Computed values

harmonic transition-state theory on r2SCAN+rVV10//rev-vdW-DF2 predicts that CNH(a) → CN(a) + H(a) on NiAl(110)-Al/Ni (remark: the same calculation in rev-vdW-DF2 missed its lab check on barriers) has a log10 of the forward rate constant in s⁻¹ (200 °C) of 4.8, a log10 of the forward rate constant in s⁻¹ (300 °C) of 6.3, a log10 of the forward rate constant in s⁻¹ (400 °C) of 7.3 and a log10 of the backward rate constant in s⁻¹ (300 °C, per site at unit coverages) of 2.8.

r2SCAN+rVV10 predicts that the reaction N-H* + Sn(NMe2)4 → N-Sn(NMe2)3* + HNMe2 (first ligand exchange) on NH₂-functionalized α-cristobalite SiO₂(101) with 4.9 groups/nm² (lateral cell area of 1.63 nm²) (remark: the surface is metastable, as it has a lower form) has a length of the new Sn-N bond in the product of 2.03 Å.

DFT (PBEsol) predicts that the polar Pca2₁ phase of Hf₀.₅Zr₀.₅O₂ with 6.25 cat.% Y and F on 3.12% of anion sites (cell relaxed to zero stress, single Hf₁₅Zr₁₅Y₂O₆₂F₂ SQS, all units switched together through Pbcm, oxygen penetrating the cation planes) (remark: not checked against measurements) has a switching barrier of 145.5 meV per formula unit, an energy of the reversed state relative to the start, with the dopants left in place of 0.9 meV per formula unit and a spontaneous polarization (half the charge switched along c) of 65.0 μC/cm².

r2SCAN on r2SCAN+rVV10 geometries gives an F atom (bonded to Si; accepting an H bond from O; one of 2 alike) of intact adsorbed SiF4 on amorphous HfO2 with 6.7 OH per nm² (coverage 0.84 per nm²) (remark: one small patch, and a learned potential made the glass) a Bader charge of F (ground state) of -0.85 e, a Bader charge of F (with the core hole, counting its charge) of -0.03 e, an adsorbate's gain of Bader electrons with the core hole (which overstates the charge transfer) of 0.14 and a range of the initial-state F 1s shifts over the like atoms (highest less lowest) of 0.05 eV.

DFT (PBEsol) predicts that the band of the scissor of SbH2 bonded to Ge (one mode per cell) at the reacting site after the step SbH3(g) → SbH2* + H* (at the two atoms of one dimer (bare Ge and bare Ge)) on otherwise H-terminated Si(001)-2×1 (A_cell = 2.4 nm²) (remark: the product may have lower forms) has a harmonic wavenumber of 778 cm-1.

RPBE//rev-vdW-DF2 gives BH₂Cl/W(110) (remark: the same calculation in rev-vdW-DF2 missed its lab check on binding energies) a harmonic free energy of adsorption at 10 Pa (200 °C) of -0.84 eV, a harmonic free energy of adsorption at 10 Pa (300 °C) of -0.57 eV and a harmonic free energy of adsorption at 10 Pa (400 °C) of -0.31 eV.

r2SCAN-D4//ωB97X-D3(BJ) predicts that gaseous W(PH3) (name: (phosphine)tungsten) (remark: not checked against measurements; includes a large, rough spin-orbit shift; a ground state's spin is unsure; the neutral has a lower form) has a vertical ionization energy of 5.87 eV and an adiabatic ionization energy of 5.87 eV.

transition-state theory on optB88-vdW//r2SCAN+rVV10 gives bis(cyclopentadienyl)ruthenium adsorbed on a-Ta₂O₅ with a surface OH coverage of 4.7 per nm² (slab cell with a surface area of 1.27 nm²) (remark: not checked against measurements; one patch of a glass that a learned potential made; the slab has a lower form) a Arrhenius activation energy of molecular desorption (250 °C) of 1.09 eV, a log10 of the rate constant of molecular desorption in s⁻¹ (150 °C) of 3.7, a log10 of the rate constant of molecular desorption in s⁻¹ (250 °C) of 6.2, a log10 of the rate constant of molecular desorption in s⁻¹ (350 °C) of 7.9 and a log10 of the rate constant of molecular desorption in s⁻¹ (450 °C) of 9.1.